First-principles data

## cubic RhAgCs2F6 [Fm-3m, #225]
PET-MAD-S 1.6 (machine-learned potential) results
polycrystalline longitudinal sound velocity: 3.591 km s⁻¹
transverse wave speed c_T in a polycrystalline solid: 1.624 km s⁻¹
Debye temperature Θ_D from the average sound velocity: 210.5 K

## orthorhombic ordered InP0.25As0.25Sb0.5 [Ama2, #40]
PET-OMAD-S (machine-learned potential) results
polycrystalline longitudinal sound velocity: 3.720 km s⁻¹
transverse wave speed c_T in a polycrystalline solid: 1.984 km s⁻¹
Debye temperature Θ_D from the average sound velocity: 211.2 K

## orthorhombic Co6FeNi [Cmmm, #65]
r2SCAN meta-GGA results
polycrystalline longitudinal sound velocity: 5.965 km s⁻¹
transverse wave speed c_T in a polycrystalline solid: 3.037 km s⁻¹
Debye temperature Θ_D from the average sound velocity: 456.8 K

## Ca3CoO [Pm-3m]
HSE06 hybrid DFT results
remark: doubtful
polycrystalline longitudinal sound velocity: 5.535 km s⁻¹
transverse wave speed c_T in a polycrystalline solid: 3.264 km s⁻¹
Debye temperature Θ_D from the average sound velocity: 382.0 K